Computed values

We ran r²SCAN+rVV10 on a neutral Li-on-Mg antisite defect (site 7 of 7) in LiMg14Sn (Amm2) (32-atom cell) and found that its density of states within about 0.4 eV of the Fermi level is 0.353 states/eV per atom. We ran LDA on A15 V3Ir (Pm-3n) and found that its density of states within about 0.4 eV of the Fermi level is 0.863 states/eV per atom. We ran SevenNet-0 (machine-learned potential) on a Sb substitutional on Te (site 2 of 4) in GeBi4Te7 (P-3m1) (1 in 21) (remark: doubtful: it includes the strain energy of another functional's geometry) and found that its substitution energy is 0.8 eV. When Zr2GeSi3N8 (C2/m) is calculated with rSCAN (remark: doubtful: it includes the strain energy of another functional's geometry), the formation energy is -0.9 eV per atom. We ran PBE0@PBE on the (0001) surface of beta-Si3N4 (P63/m) (5.8 Å film) and found that its electron affinity is 3.0 eV. Experimentally, Si3N4 (amorphous) has an electron affinity of 2.1 eV. We ran HSE06@PBE on the (110) face of alpha-cesium chloride (11.5 Å film) and found that its theoretical smallest direct gap is 5.644 eV. In the lab, bulk CsCl (Pm-3m) shows a band gap of 8.1 eV. We ran SCC-DFTB (tight binding) on the (001) face of 3C-silver (12.4 Å film) and found that its density of states within about 0.2 eV of the Fermi level is 0.326 states/eV per atom. We ran PBE on a neutral missing C atom (site 1 of 4) in Zr2Ta5C7 (P-1) (28-atom cell, from the pure elements) (remark: doubtful: it includes the strain energy of another functional's geometry) and found that its formation energy is 0.8 eV.